Crystal	Space group	Functional	Hole Frohlich coupling
strontium gallium oxide SrGa2O4	No. 14	r²SCAN	11.8